Calculated properties

formula, system, theory, remark, quadrupole coupling C_Q of ¹⁷O [MHz], field-gradient asymmetry η
"InGaZnO4 (amorphous, low density, 5.24 g/cm³)", "O atom (bonded to 2 In, 1 Ga and 1 Zn; 3.77 Å from the defect) at interstitial H (charge -1; as H on metal; nearest metals Zn at 1.8 Å, In at 1.9 Å, Zn at 2.7 Å, Ga at 2.7 Å and In at 2.8 Å)", DFT-r2SCAN, such values missed their lab check; a learned potential made the glass; usually not the lowest form at this charge; includes a lasting rearrangement of the glass, -2.23, 0.64